DFT results

We ran r2SCAN+rVV10 on a neutral P atom on C's site in H-passivated diamond(110) (periodic surface cell, 1.07 nm²) (remark: a carrier lies partly on the slab's underside) and found that its Bader charge of the P atom in the top atomic layer is 1.87 e and its Bader charge of the P atom (in the top atomic layer, without that site's H) is 1.67 e.